Calculated properties

Ag₂AuPt [C2/m] / vdW-DF3-opt2 (remark: doubtful: it includes the strain energy of another functional's geometry) / energy of formation -0.03 eV/atom
BiHf₂SbTi₂ [I4mm] / DFT-PBEsol / energy of formation -0.38 eV/atom
In₂S₄Te [C2/m] / DFT (LDA) (remark: doubtful: it includes the strain energy of another functional's geometry) / energy of formation -0.52 eV/atom
Mo₄Ta₂Ti₅W [I4/mmm] / MACE-MPA-0 (machine-learned potential) / energy of formation -0.05 eV/atom
TiV3B4 [Cm] / DFT-PBEsol (remark: doubtful: it relaxed to a cell whose proportions differ from the given one's by over 8%) / energy of formation -0.90 eV/atom
HfSe₂Te₄Zr₂ [Cm], sheet, 1-layer-thick film / GAM (remark: doubtful: it includes the strain energy of another functional's geometry) / energy of formation -0.55 eV/atom
Bi₂LaSb₂ [Cmcm] / DFT-r2SCAN (remark: doubtful: it includes the strain energy of another functional's geometry) / energy of formation -0.48 eV/atom
SbSe₈V₄ [F4̄3m] / DFT-HSE06 (remark: doubtful: it includes the strain energy of another functional's geometry) / energy of formation -0.89 eV/atom